DFT results

- alpha-MgSO$_4$, (110) slab, O termination above S and 2 O, from the bulk band edges: DFT (r2SCAN) ionization potential 10.74 eV
- tetragonal In$_4$CuAg$_3$Te$_8$ (space group P-4, No. 81), (001) slab, half a layer of Te termination above AgIn, 2 Te, AgIn, 2 Te and CuIn, from the bulk band edges: r²SCAN+rVV10 ionization potential 4.56 eV
- Ba4Ru3O10 (space group Cmce), (001) surface, ending in half a plane of O over RuO2, from the bulk band edges: hybrid DFT (HSE06) ionization potential 5.19 eV
- triclinic C$_{16}$H$_{20}$Cl$_2$FeMnN$_6$O$_2$ (space group P-1, No. 2), (010) slab, H termination above N, from the bulk band edges: hybrid DFT (HSE06) ionization potential 5.99 eV
- monoclinic Sb$_3$O$_4$Cl (space group P2/c, No. 13), (110) slab, Sb termination above O, from the bulk band edges: DFT (r2SCAN) ionization potential 5.88 eV
- V2O3(OH)2 (space group C2/m), (001) surface, ending in H over O, from the bulk band edges: hybrid DFT (HSE06) ionization potential 5.69 eV
- PtAsP (space group P213), (210) surface, ending in P over half a plane of Pt, As, As and As, from the bulk band edges: hybrid DFT (HSE06) ionization potential 5.57 eV
- hexagonal AgSrAs (space group P6$_3$/mmc, No. 194), (10-12) slab, AgAs termination above 2 Sr, from the bulk band edges: hybrid DFT (HSE06) ionization potential 3.21 eV
- orthorhombic BeZn$_3$O$_4$ (space group Pmn2$_1$, No. 31), (100) slab, O termination above 2 Zn, from the bulk band edges: hybrid DFT (HSE06) ionization potential 6.90 eV
- tetragonal In$_3$Cu$_3$SiSe$_8$ (space group P-4, No. 81), (110) slab, 2 Se termination above CuInSi, from the bulk band edges: hybrid DFT (HSE06) ionization potential 5.83 eV
- monoclinic Cr$_2$Te$_4$O$_{11}$ (space group P2$_1$/c, No. 14), (100) slab, O termination above Te, O and O, from the bulk band edges: r²SCAN+U ionization potential 6.71 eV
- trigonal ZnMgO$_2$ (space group P3m1, No. 156), (10-10) slab, ZnO termination above MgO, from the bulk band edges: hybrid DFT (HSE06) ionization potential 7.34 eV
- tetragonal Cu$_2$YO$_4$ (space group I4$_1$/a, No. 88), (211) slab, Cu termination above O, from the bulk band edges: hybrid DFT (HSE06) ionization potential 5.83 eV
- C2H10CdCl4N2 (space group P21/c), (010) surface, ending in HCl over H, from the bulk band edges: r²SCAN+rVV10 ionization potential 7.04 eV
- monoclinic BaN$_3$Cl (space group P2$_1$/m, No. 11), (010) slab, BaN$_3$Cl termination above BaN$_3$Cl, from the bulk band edges: DFT (r2SCAN) ionization potential 6.10 eV
- monoclinic TiPbO$_3$ (space group P2/c, No. 13), (110) slab, O termination above PbTi, from the bulk band edges: DFT (r2SCAN) ionization potential 6.37 eV [measured: TiPbO3 (P4mm): ionisation energy 6.9 eV (valence band maximum relative to vacuum)]